Relaxed structures from a DFT study of an adlayer of N(CH3)2 on Al-terminated D023-ZrAl3(110)

They can include metastable forms and reference structures, such as a clean host or a free molecule. Learned potentials proposed many of the starting structures, and made any amorphous part.

A slab (Al66C18H54N9Zr18), relaxed in rev-vdW-DF2 with the first 48 atoms held:
165
Lattice="12.1265 0 0 -0.2084 12.1247 0 0 0 27.5" pbc="T T F"
Al 6.063 0 6
Al 0.993 1.01 6
Al 8.05 2.021 6
Al 2.979 3.031 6
Al 10.036 4.042 6
Al 4.966 5.052 6
Al -0.104 6.062 6
Al 6.952 7.073 6
Al 1.882 8.083 6
Al 8.938 9.094 6
Al 3.869 10.104 6
Al 10.925 11.114 6
Al 3.529 0.505 7.417
Zr 10.662 1.439 7.417
Zr 5.437 2.602 7.417
Al 0.444 3.537 7.417
Al 7.502 4.546 7.417
Zr 2.508 5.481 7.417
Zr 9.41 6.644 7.417
Al 4.416 7.579 7.417
Al 11.474 8.588 7.417
Zr 6.481 9.523 7.417
Zr 1.256 10.685 7.417
Al 8.389 11.62 7.417
Al 6.063 0 8.834
Al 0.993 1.01 8.834
Al 8.05 2.021 8.834
Al 2.979 3.031 8.834
Al 10.036 4.042 8.834
Al 4.966 5.052 8.834
Al -0.104 6.062 8.834
Al 6.952 7.073 8.834
Al 1.882 8.083 8.834
Al 8.938 9.094 8.834
Al 3.869 10.104 8.834
Al 10.925 11.114 8.834
Zr 3.451 0.581 10.25
Al 10.584 1.516 10.25
Al 5.515 2.525 10.25
Zr 0.522 3.46 10.25
Zr 7.423 4.623 10.25
Al 2.43 5.558 10.25
Al 9.488 6.567 10.25
Zr 4.495 7.502 10.25
Zr 11.396 8.665 10.25
Al 6.403 9.599 10.25
Al 1.334 10.608 10.25
Zr 8.467 11.543 10.25
Al 12.008 6.067 11.516
Al 8.019 2 11.563
Al 3.896 10.142 11.623
Al 6.078 0.018 11.653
Al 0.99 0.999 11.675
Al 2.963 3.024 11.719
Al 10.025 4.04 11.689
Al 4.958 5.072 11.666
Al 6.949 7.042 11.729
Al 1.867 8.093 11.69
Al 8.964 9.076 11.697
Al 10.916 11.086 11.7
Zr 10.669 1.394 12.987
Zr 5.402 2.677 13.044
Zr 2.482 5.476 13.011
Zr 6.553 9.483 13.007
Zr 1.251 10.696 13.016
Zr 9.424 6.656 13.084
Al 4.365 7.636 13.241
Al 8.493 11.535 13.239
Al 7.483 4.619 13.348
Al 11.436 8.678 13.325
Al 3.445 0.625 13.385
Al 0.503 3.426 13.434
Al 8.177 2.04 14.146
Al -0.074 6.024 14.083
Al 3.776 10.096 14.332
Al 4.806 5.186 14.436
Al 5.79 11.974 14.365
Al 1.035 1.017 14.568
Al 10.116 3.909 14.595
Al 1.814 8.083 14.685
Al 6.878 7.221 14.794
Al 2.883 3.125 14.859
Al 8.757 9.238 14.93
Al 11.076 11.336 14.875
H 5.98 3.091 15.369
H 9.767 6.61 15.368
N 6.955 1.201 15.481
H 11.129 8.297 15.83
N 5.672 6.116 15.949
N 4.82 10.955 15.857
H 4.964 1.8 16.044
C 5.987 2.177 16.008
H 4.433 7.823 16.028
H 6.229 9.416 16.042
N 10.102 10.151 16.136
H 3.606 0.323 16.222
H 7.853 11.711 16.193
N 0.267 0.301 16.258
C 9.116 6.654 16.277
N 8.208 7.806 16.267
H 6.966 4.531 16.42
H 8.594 5.7 16.361
H 11.087 1.946 16.536
N 10.136 3.933 16.482
H 2.287 5.266 16.462
H 1.448 10.87 16.494
C 7.738 0.569 16.55
H -0.003 4.567 16.58
N 1.753 8.027 16.572
C 10.979 9.055 16.609
C 4.767 7.013 16.687
C 5.657 10.093 16.692
H 8.631 1.157 16.793
N 2.921 3.276 16.751
H 0.324 6.508 16.756
C 4.09 11.808 16.787
H 8.229 3.155 16.867
C 6.201 5.136 16.909
H -0.155 9.429 16.875
H 3.148 9.536 16.892
H 6.261 2.513 17.019
H 3.876 6.489 17.037
C 11.844 1.376 17.092
H 9.841 6.714 17.104
C 0.93 11.619 17.107
C 11.262 4.402 17.239
H 9.665 11.957 17.201
C 2.486 4.548 17.271
H 5.391 4.48 17.272
H 6.354 10.69 17.298
H 4.996 0.301 17.373
H 0.529 2.065 17.379
C 9.114 3.52 17.4
C 0.934 7.167 17.382
H 5.046 9.509 17.394
C 9.714 10.885 17.376
H 7.151 0.445 17.475
H 10.534 8.574 17.488
C 2.518 8.85 17.464
H 3.514 11.22 17.515
H 1.873 0.127 17.625
H 5.29 7.438 17.557
H 3.373 1.42 17.685
C 7.885 8.082 17.683
H 11.05 5.34 17.8
H 6.651 5.621 17.787
H 7.212 8.931 17.802
H 8.752 10.544 17.784
C 3.193 2.464 17.916
H 1.573 4.437 17.887
H 0.352 11.11 17.898
H 11.406 0.98 18.026
H 11.569 3.669 18.013
H 3.245 4.984 17.959
H 0.25 7.74 18.044
H 9.466 2.709 18.079
H 8.783 4.347 18.072
H 1.535 6.547 18.073
H 3.171 8.25 18.137
H 1.876 9.45 18.147
H 7.423 7.211 18.17
H 10.475 10.721 18.153
H 8.804 8.298 18.254
H 4.075 2.844 18.484
H 2.343 2.497 18.633

A slab (Al66C18H54N9Zr18), relaxed in rev-vdW-DF2 with the first 48 atoms held:
165
Lattice="12.1265 0 0 -0.2084 12.1247 0 0 0 27.5" pbc="T T F"
Al 6.063 0 6
Al 0.993 1.01 6
Al 8.05 2.021 6
Al 2.979 3.031 6
Al 10.036 4.042 6
Al 4.966 5.052 6
Al -0.104 6.062 6
Al 6.952 7.073 6
Al 1.882 8.083 6
Al 8.938 9.094 6
Al 3.869 10.104 6
Al 10.925 11.114 6
Al 3.529 0.505 7.417
Zr 10.662 1.439 7.417
Zr 5.437 2.602 7.417
Al 0.444 3.537 7.417
Al 7.502 4.546 7.417
Zr 2.508 5.481 7.417
Zr 9.41 6.644 7.417
Al 4.416 7.579 7.417
Al 11.474 8.588 7.417
Zr 6.481 9.523 7.417
Zr 1.256 10.685 7.417
Al 8.389 11.62 7.417
Al 6.063 0 8.834
Al 0.993 1.01 8.834
Al 8.05 2.021 8.834
Al 2.979 3.031 8.834
Al 10.036 4.042 8.834
Al 4.966 5.052 8.834
Al -0.104 6.062 8.834
Al 6.952 7.073 8.834
Al 1.882 8.083 8.834
Al 8.938 9.094 8.834
Al 3.869 10.104 8.834
Al 10.925 11.114 8.834
Zr 3.451 0.581 10.25
Al 10.584 1.516 10.25
Al 5.515 2.525 10.25
Zr 0.522 3.46 10.25
Zr 7.423 4.623 10.25
Al 2.43 5.558 10.25
Al 9.488 6.567 10.25
Zr 4.495 7.502 10.25
Zr 11.396 8.665 10.25
Al 6.403 9.599 10.25
Al 1.334 10.608 10.25
Zr 8.467 11.543 10.25
Al 8.041 2.012 11.521
Al 12.009 6.066 11.542
Al 3.871 10.114 11.549
Al 1.014 1.033 11.728
Al 2.987 3.009 11.74
Al 10.017 4.044 11.701
Al 4.98 5.051 11.733
Al 6.933 7.056 11.722
Al 1.881 8.1 11.66
Al 8.959 9.104 11.719
Al 10.923 11.102 11.719
Al 5.856 12.121 11.686
Zr 10.661 1.436 12.989
Zr 2.478 5.484 13.009
Zr 9.4 6.662 13.014
Zr 6.498 9.49 13.024
Zr 5.479 2.59 13.087
Zr 1.253 10.727 13.055
Al 4.365 7.599 13.232
Al 3.548 0.532 13.274
Al 0.381 3.529 13.311
Al 11.489 8.617 13.262
Al 8.432 11.56 13.314
Al 7.461 4.643 13.369
Al 8.135 2.03 14.098
Al 11.989 6.076 14.148
Al 3.881 10.113 14.161
Al 1.856 8.113 14.594
Al 2.92 3.246 14.684
Al 9.962 4.136 14.698
Al 4.764 5.174 14.694
Al 5.999 11.909 14.658
Al 0.82 0.982 14.811
Al 7.012 7.202 14.825
Al 8.862 8.961 14.777
Al 11.057 11.237 14.767
H 5.166 2.023 15.235
N 10.076 9.995 15.849
N 2.018 2.04 15.889
H 3.764 0.843 16.034
H 6.36 3.124 16.007
N 5.753 6.256 15.963
H 10.193 1.697 16.128
C 5.328 2.759 16.077
N 4.296 3.793 16.064
H 0.213 3.078 16.278
H 11.192 8.219 16.257
H 9.125 11.836 16.284
N 11.794 0.33 16.399
H 7.6 5.313 16.375
H 3.707 6.718 16.412
N 8.031 8.002 16.387
H 4.76 8.11 16.356
H -0.001 9.683 16.373
H 9.722 6.751 16.468
N 1.854 8.075 16.465
H 8.105 10.473 16.541
N 6.002 11.951 16.548
C 2.894 1.113 16.642
N 9.912 4.208 16.587
C 11.136 9.263 16.587
C 1.198 2.941 16.738
H 1.299 6.067 16.662
C 4.718 7.056 16.666
H 2.472 10.059 16.744
C 9.139 10.81 16.653
H 7.847 1.124 16.798
H 1.632 3.945 16.82
H 11.617 5.408 16.778
H 6.446 9.318 16.845
H 4.429 10.578 16.777
H 2.389 0.172 16.874
C 10.791 1.259 16.937
H 8.164 3.073 16.875
C 6.635 5.498 16.87
H 5.248 2.115 16.959
H 6.242 4.529 17.166
C 9.04 7.268 17.154
C 1.438 6.965 17.282
C 2.285 9.146 17.327
C 7.111 0.57 17.395
C 3.89 4.186 17.429
C 10.913 4.844 17.404
H 3.124 4.965 17.383
C 7.164 8.672 17.363
H 0.841 11.146 17.372
C 5.058 11.247 17.381
H 11.255 2.072 17.504
C 8.951 3.57 17.455
H 3.237 1.552 17.588
C 0.066 11.875 17.608
H 10.126 0.754 17.654
H 10.964 9.296 17.671
H 9.408 10.805 17.719
H 1.079 2.536 17.753
H 6.811 6.063 17.792
H 8.599 6.517 17.823
H 4.845 6.99 17.755
H 0.488 7.168 17.825
H 9.6 7.951 17.808
H 3.216 8.894 17.883
H 4.384 11.931 17.943
H 3.479 3.333 17.989
H 11.502 4.119 18.008
H 4.717 4.584 18.032
H 6.613 7.948 17.983
H 6.59 1.304 18.053
H 9.406 2.816 18.128
H 8.461 4.303 18.131
H 10.476 5.547 18.143
H 2.188 6.727 18.069
H 7.748 9.282 18.074
H 1.527 9.376 18.107
H 7.457 12.028 18.09
H 5.563 10.632 18.156
H 11.427 11.371 18.227
H 0.716 0.535 18.25

A slab (Al66C20H60N10Zr18), relaxed in rev-vdW-DF2 with the first 48 atoms held:
174
Lattice="12.1265 0 0 -0.2084 12.1247 0 0 0 27.5" pbc="T T F"
Al 6.063 0 6
Al 0.993 1.01 6
Al 8.05 2.021 6
Al 2.979 3.031 6
Al 10.036 4.042 6
Al 4.966 5.052 6
Al -0.104 6.062 6
Al 6.952 7.073 6
Al 1.882 8.083 6
Al 8.938 9.094 6
Al 3.869 10.104 6
Al 10.925 11.114 6
Al 3.529 0.505 7.417
Zr 10.662 1.439 7.417
Zr 5.437 2.602 7.417
Al 0.444 3.537 7.417
Al 7.502 4.546 7.417
Zr 2.508 5.481 7.417
Zr 9.41 6.644 7.417
Al 4.416 7.579 7.417
Al 11.474 8.588 7.417
Zr 6.481 9.523 7.417
Zr 1.256 10.685 7.417
Al 8.389 11.62 7.417
Al 6.063 0 8.834
Al 0.993 1.01 8.834
Al 8.05 2.021 8.834
Al 2.979 3.031 8.834
Al 10.036 4.042 8.834
Al 4.966 5.052 8.834
Al -0.104 6.062 8.834
Al 6.952 7.073 8.834
Al 1.882 8.083 8.834
Al 8.938 9.094 8.834
Al 3.869 10.104 8.834
Al 10.925 11.114 8.834
Zr 3.451 0.581 10.25
Al 10.584 1.516 10.25
Al 5.515 2.525 10.25
Zr 0.522 3.46 10.25
Zr 7.423 4.623 10.25
Al 2.43 5.558 10.25
Al 9.488 6.567 10.25
Zr 4.495 7.502 10.25
Zr 11.396 8.665 10.25
Al 6.403 9.599 10.25
Al 1.334 10.608 10.25
Zr 8.467 11.543 10.25
Al 5.839 12.108 11.529
Al 3.014 3.055 11.615
Al 10.028 4.039 11.567
Al 1.84 8.049 11.623
Al 1.019 1.052 11.735
Al 8.042 1.998 11.708
Al 6.953 7.088 11.706
Al 3.852 10.08 11.684
Al 10.91 11.122 11.7
Al 5.031 5.112 11.81
Al -0.087 6.053 11.764
Al 8.95 9.117 11.782
Zr 2.525 5.46 13.034
Zr 1.213 10.719 13.013
Zr 10.694 1.428 13.076
Zr 5.415 2.63 13.092
Al 0.46 3.493 13.118
Zr 9.423 6.615 13.115
Zr 6.472 9.537 13.093
Al 3.499 0.507 13.226
Al 4.383 7.652 13.242
Al 11.458 8.64 13.15
Al 8.428 11.682 13.207
Al 7.562 4.456 13.29
Al 6.077 0.104 14.107
Al 10.136 4.008 14.205
Al 2.919 2.961 14.326
Al 1.806 8.287 14.266
Al 6.936 6.87 14.622
Al 3.68 10.33 14.675
Al 8.115 2.021 14.81
H 1.242 5.171 14.797
Al 11.033 11.142 14.807
Al 0.857 0.849 14.874
Al 9.084 8.528 14.98
H 7.291 10.102 14.952
H 2.822 6.091 15.16
H 5.716 9.162 15.24
Al 5.012 4.158 15.538
C 1.763 5.886 15.501
Al 11.141 6.409 15.455
N 0.99 7.112 15.687
C 6.705 9.439 15.67
N 2.002 2.102 15.807
H 8.197 11.416 15.819
N 5.948 5.813 15.935
N 9.825 10.05 15.909
H 0.502 3.555 16.136
N 7.475 8.291 16.135
H 2.978 0.274 16.269
H 4.008 1.696 16.381
H 1.868 5.317 16.423
H 5.163 7.759 16.367
H 5.368 0.096 16.55
H 7.093 4.095 16.53
H 3.998 6.465 16.501
H 6.486 10.151 16.464
N 4.049 10.422 16.543
H 1.579 10.564 16.522
C 8.908 11.011 16.546
N -0.024 11.932 16.505
C 3 1.326 16.571
H 9.669 3.774 16.642
H 7.99 5.589 16.572
H 11.573 9.078 16.564
N 8.392 2.064 16.694
C 1.291 3.028 16.692
C 5.046 6.72 16.682
C 6.997 5.17 16.778
H 9.465 11.87 16.903
H 3.331 8.526 17.047
H 1.36 8.718 17.032
C 10.61 9.388 16.975
H 10.916 1.293 17.067
H 2.012 3.727 17.122
C 1.169 7.648 17.068
C 0.956 11.119 17.234
C 4.771 11.453 17.238
H 5.791 2.233 17.258
C 9.191 3.075 17.347
N 4.465 3.858 17.344
N 10.975 5.871 17.267
H 9.11 6.772 17.348
H 7.238 0.419 17.363
H 10.095 8.508 17.379
H 8.371 10.567 17.394
C 11.589 0.563 17.535
H 0.818 2.507 17.528
C 3.697 9.431 17.527
H 2.8 1.403 17.649
H 2.018 7.167 17.574
C 7.388 8.224 17.619
C 7.898 1.2 17.748
H 0.275 7.471 17.677
H 0.736 5.045 17.807
H 6.766 5.247 17.85
H 5.214 6.667 17.764
H 10.782 10.069 17.816
H 5.633 11.041 17.814
H 0.481 10.419 17.939
H 1.614 11.747 17.854
H 9.994 2.638 17.976
C 5.25 2.839 17.997
H 8.577 3.676 18.05
H 3.125 5.381 18.016
C 9.83 6.304 18.018
H 7.348 7.198 17.989
H 6.473 8.723 17.969
H 4.152 11.97 18.002
H 8.234 8.72 18.118
H 0.163 1.082 18.212
C 11.872 5.239 18.215
H 4.574 9.147 18.15
H 10.795 12.03 18.205
H 8.731 0.712 18.297
H 2.928 9.784 18.251
C 3.786 4.59 18.39
H 7.349 1.761 18.527
H 4.638 2.156 18.627
H 11.463 4.274 18.579
H 9.319 5.479 18.554
H 6.012 3.284 18.678
H 10.103 7.053 18.802
H 3.165 3.907 19.012
H 4.497 5.074 19.102
H 12.02 5.877 19.115

A slab (Al66C20H60N10Zr18), relaxed in rev-vdW-DF2 with the first 48 atoms held:
174
Lattice="12.1265 0 0 -0.2084 12.1247 0 0 0 27.5" pbc="T T F"
Al 6.063 0 6
Al 0.993 1.01 6
Al 8.05 2.021 6
Al 2.979 3.031 6
Al 10.036 4.042 6
Al 4.966 5.052 6
Al -0.104 6.062 6
Al 6.952 7.073 6
Al 1.882 8.083 6
Al 8.938 9.094 6
Al 3.869 10.104 6
Al 10.925 11.114 6
Al 3.529 0.505 7.417
Zr 10.662 1.439 7.417
Zr 5.437 2.602 7.417
Al 0.444 3.537 7.417
Al 7.502 4.546 7.417
Zr 2.508 5.481 7.417
Zr 9.41 6.644 7.417
Al 4.416 7.579 7.417
Al 11.474 8.588 7.417
Zr 6.481 9.523 7.417
Zr 1.256 10.685 7.417
Al 8.389 11.62 7.417
Al 6.063 0 8.834
Al 0.993 1.01 8.834
Al 8.05 2.021 8.834
Al 2.979 3.031 8.834
Al 10.036 4.042 8.834
Al 4.966 5.052 8.834
Al -0.104 6.062 8.834
Al 6.952 7.073 8.834
Al 1.882 8.083 8.834
Al 8.938 9.094 8.834
Al 3.869 10.104 8.834
Al 10.925 11.114 8.834
Zr 3.451 0.581 10.25
Al 10.584 1.516 10.25
Al 5.515 2.525 10.25
Zr 0.522 3.46 10.25
Zr 7.423 4.623 10.25
Al 2.43 5.558 10.25
Al 9.488 6.567 10.25
Zr 4.495 7.502 10.25
Zr 11.396 8.665 10.25
Al 6.403 9.599 10.25
Al 1.334 10.608 10.25
Zr 8.467 11.543 10.25
Al 5.837 12.11 11.522
Al 3.01 3.051 11.623
Al 10.024 4.04 11.563
Al 1.831 8.038 11.639
Al 1.015 1.038 11.716
Al 8.04 1.997 11.709
Al 6.954 7.103 11.708
Al 3.857 10.08 11.666
Al 10.918 11.116 11.691
Al 5.024 5.125 11.811
Al -0.09 6.039 11.768
Al 8.959 9.122 11.793
Zr 10.667 1.447 13.018
Zr 1.225 10.689 13.01
Zr 5.43 2.639 13.064
Zr 2.52 5.457 13.055
Zr 9.416 6.622 13.122
Al 11.491 8.576 13.131
Zr 6.486 9.56 13.106
Al 3.529 0.488 13.173
Al 0.479 3.442 13.156
Al 7.529 4.51 13.294
Al 4.365 7.699 13.276
Al 8.46 11.684 13.256
Al 6.074 0.11 14.098
Al 10.098 3.992 14.193
Al 2.981 2.948 14.33
Al 1.774 8.238 14.347
Al 6.918 6.976 14.617
Al 3.702 10.297 14.632
Al 1.019 0.835 14.704
Al 11.05 11.095 14.748
Al 7.961 2.086 14.763
H 1.196 5.145 14.768
H 7.515 10.102 14.916
Al 9.191 8.441 15.097
H 2.811 5.951 15.215
H 5.842 9.455 15.445
Al 5.046 4.206 15.495
C 1.737 5.782 15.532
Al 11.13 6.283 15.464
C 6.905 9.578 15.729
N 2.168 1.981 15.801
N 1.017 7.021 15.812
N 5.902 5.915 15.906
N 10.111 9.879 16.036
N 12.016 0.182 16.208
H 4.189 1.416 16.156
H 0.698 3.41 16.226
N 7.535 8.341 16.183
H 3.023 0.102 16.332
H 10.07 1.07 16.289
H 8.759 11.463 16.284
H 11.352 2.226 16.445
H 1.802 5.139 16.409
H 3.956 6.626 16.393
H 5.165 7.884 16.361
H -0.019 9.286 16.357
C 3.18 1.171 16.508
H 7.08 4.224 16.455
N 4.035 10.323 16.501
H 6.909 10.363 16.488
H 7.933 5.735 16.616
C 5.001 6.837 16.637
C 11.07 1.203 16.711
N 8.126 2.074 16.658
H 5.28 12.007 16.653
C 1.481 2.852 16.754
H 9.336 3.823 16.777
C 6.946 5.279 16.756
H 2.984 8.581 16.815
C 11.13 9.174 16.839
H 10.925 8.097 16.933
C 9.322 10.761 16.908
H 1.173 10.998 16.95
H 7.276 0.193 17.069
H 5.781 2.196 17.191
H 2.213 3.531 17.203
N 4.501 3.849 17.292
N 10.863 5.699 17.257
C 1.189 7.348 17.263
C 4.797 11.252 17.288
C 0.471 11.757 17.326
C 8.859 3.063 17.416
H 9.194 6.935 17.38
H 1.189 8.421 17.438
C 3.419 9.392 17.395
C 7.774 1.018 17.583
H 3.131 1.37 17.584
H 1.007 2.289 17.569
H 2.141 6.959 17.647
H 8.628 10.223 17.559
H 9.985 11.337 17.559
H 5.116 6.742 17.722
C 7.362 8.227 17.658
H 1.262 0.407 17.844
H 11.005 1.146 17.81
H 0.513 4.647 17.77
H 6.669 5.284 17.82
H 0.378 6.911 17.849
C 5.284 2.823 17.938
H 11.175 9.559 17.866
H 5.583 10.747 17.892
H 9.649 2.595 18.032
H 3.199 5.39 17.981
C 9.824 6.326 18.032
H 7.227 7.195 17.98
H 6.472 8.787 17.982
H 2.624 9.85 18.031
H 4.171 11.792 18.028
H 8.672 0.618 18.095
H 8.21 3.588 18.148
H 4.147 8.944 18.109
H -0.175 11.301 18.094
C 11.654 4.891 18.168
H 8.222 8.618 18.223
C 3.877 4.613 18.349
H 7.11 1.358 18.401
H 11.149 3.942 18.432
H 4.674 2.176 18.606
H 6.079 3.259 18.586
H 9.172 5.599 18.558
H 10.237 7.004 18.82
H 3.285 3.948 19.018
H 4.62 5.112 19.019
H 11.831 5.426 19.128

A slab (Al66C20H60N10Zr18), relaxed in rev-vdW-DF2 with the first 48 atoms held:
174
Lattice="12.1265 0 0 -0.2084 12.1247 0 0 0 27.5" pbc="T T F"
Al 6.063 0 6
Al 0.993 1.01 6
Al 8.05 2.021 6
Al 2.979 3.031 6
Al 10.036 4.042 6
Al 4.966 5.052 6
Al -0.104 6.062 6
Al 6.952 7.073 6
Al 1.882 8.083 6
Al 8.938 9.094 6
Al 3.869 10.104 6
Al 10.925 11.114 6
Al 3.529 0.505 7.417
Zr 10.662 1.439 7.417
Zr 5.437 2.602 7.417
Al 0.444 3.537 7.417
Al 7.502 4.546 7.417
Zr 2.508 5.481 7.417
Zr 9.41 6.644 7.417
Al 4.416 7.579 7.417
Al 11.474 8.588 7.417
Zr 6.481 9.523 7.417
Zr 1.256 10.685 7.417
Al 8.389 11.62 7.417
Al 6.063 0 8.834
Al 0.993 1.01 8.834
Al 8.05 2.021 8.834
Al 2.979 3.031 8.834
Al 10.036 4.042 8.834
Al 4.966 5.052 8.834
Al -0.104 6.062 8.834
Al 6.952 7.073 8.834
Al 1.882 8.083 8.834
Al 8.938 9.094 8.834
Al 3.869 10.104 8.834
Al 10.925 11.114 8.834
Zr 3.451 0.581 10.25
Al 10.584 1.516 10.25
Al 5.515 2.525 10.25
Zr 0.522 3.46 10.25
Zr 7.423 4.623 10.25
Al 2.43 5.558 10.25
Al 9.488 6.567 10.25
Zr 4.495 7.502 10.25
Zr 11.396 8.665 10.25
Al 6.403 9.599 10.25
Al 1.334 10.608 10.25
Zr 8.467 11.543 10.25
Al 5.842 12.11 11.513
Al 3.013 3.053 11.615
Al 10.034 4.048 11.567
Al 1.844 8.046 11.616
Al 1.018 1.053 11.735
Al 8.039 1.985 11.714
Al 8.944 9.108 11.749
Al 3.857 10.106 11.673
Al 10.91 11.118 11.706
Al 5.024 5.105 11.798
Al -0.074 6.049 11.766
Al 6.933 7.081 11.756
Zr 2.535 5.452 13.043
Zr 1.219 10.721 13.016
Zr 10.683 1.434 13.063
Zr 5.422 2.636 13.086
Al 0.475 3.489 13.137
Zr 9.431 6.614 13.104
Al 4.315 7.688 13.143
Zr 6.487 9.55 13.091
Al 3.518 0.504 13.215
Al 11.462 8.632 13.158
Al 7.58 4.43 13.271
Al 8.472 11.612 13.312
Al 6.121 0.117 14.083
Al 10.153 4.011 14.201
Al 2.938 2.957 14.326
Al 1.805 8.294 14.263
Al 3.681 10.324 14.653
Al 0.885 0.882 14.834
Al 8.079 2.046 14.8
Al 7.187 6.744 14.784
Al 9.004 8.762 14.787
Al 11.03 11.188 14.808
H 1.367 5.143 14.875
H 5.779 8.66 14.909
H 2.92 6.12 15.195
H 6.771 10.179 15.306
Al 11.219 6.391 15.409
Al 5.009 4.17 15.539
C 1.871 5.903 15.546
N 1.06 7.112 15.699
C 6.465 9.167 15.668
N 2.067 2.071 15.813
H 4.484 7.409 15.871
N 9.872 10.056 15.925
N 5.91 5.856 15.971
N 7.545 8.294 16.117
H 0.498 3.429 16.246
H 3.014 0.224 16.286
H 4.095 1.612 16.251
H 8.953 11.938 16.26
H 5.48 0.089 16.375
H 11.739 9.223 16.37
H 5.718 9.367 16.434
N -0.108 12.039 16.441
C 3.091 1.286 16.533
H 1.992 5.364 16.485
N 4.059 10.481 16.524
H 9.492 3.926 16.592
C 4.985 6.794 16.635
H 7.881 10.583 16.587
N 8.348 2.13 16.684
C 1.371 2.97 16.736
H 7.036 4.18 16.708
H 1.546 10.746 16.684
C 8.916 10.917 16.656
H 10.612 1.238 16.75
C 10.743 9.278 16.82
C 6.864 5.243 16.948
H 7.851 5.71 16.878
H 10.386 8.252 16.974
H 1.387 8.756 17.017
H 2.072 3.729 17.084
C 1.208 7.681 17.07
C 4.927 11.468 17.111
H 5.85 2.234 17.192
N 11.056 5.829 17.221
H 4.215 6.262 17.196
H 3.309 8.641 17.201
C 11.345 0.668 17.337
C 9.142 3.164 17.307
N 4.464 3.807 17.348
H 9.175 6.691 17.265
H 5.498 7.45 17.342
C 0.839 11.319 17.3
H 7.303 0.428 17.389
H 2.977 1.417 17.617
H 1.029 2.433 17.627
H 2.055 7.219 17.596
C 7.645 8.351 17.606
C 3.7 9.575 17.593
H 5.832 11.003 17.565
H 0.308 7.504 17.669
H 9.162 10.937 17.724
C 7.942 1.236 17.752
H 10.038 2.768 17.827
H 0.818 5.03 17.795
H 10.825 9.745 17.812
H 8.633 8.675 17.95
H 1.412 12.019 17.929
H 4.438 12.024 17.936
H 11.905 1.354 17.99
C 5.298 2.799 17.956
H 6.502 5.318 17.983
C 9.903 6.266 17.957
H 6.925 9.083 18.003
H 0.33 10.642 18.005
H 10.608 12.116 18.028
H 8.557 3.686 18.092
H 3.044 5.213 18.137
H 7.428 7.39 18.089
C 11.952 5.233 18.192
H 4.585 9.32 18.22
H 8.82 0.785 18.254
H 2.955 10.006 18.299
C 3.798 4.476 18.447
H 9.415 5.454 18.531
H 7.401 1.768 18.556
H 4.721 2.081 18.578
H 6.053 3.251 18.64
H 11.545 4.277 18.582
H 10.157 7.058 18.704
H 3.27 3.738 19.091
H 4.51 5.011 19.123
H -0.035 5.896 19.077
